Calculated properties

* intermetallic HfCuAl (P4/nmm, tetragonal): DFT-PBEsol calculated VBM–CBM gap 0.00 eV
* PtSiS (Pca21): DFT-r2SCAN (remark: without LO-TO splitting) top zone-centre optical mode 452 cm⁻¹
* ZnInAsSe (R3m, rhombohedral), under biaxial strain of -1% in the (0001) plane: DFT-HSE06 a 4.159 Å, c-axis lattice parameter 20.54 Å, D_calc 5.409 g/cm^3, mean nearest-neighbor separation 2.500 Å, minimum distance from As to its nearest neighbors 2.446 Å, distance from As to its farthest first-shell neighbor 2.571 Å
* Cu2Se (Pn-3m): r2SCAN0 calculated VBM–CBM gap 3.83 eV [measured: Cu2Se (fluorite, Fm-3m): band gap 1.2 eV (300 K, direct, uncertain)]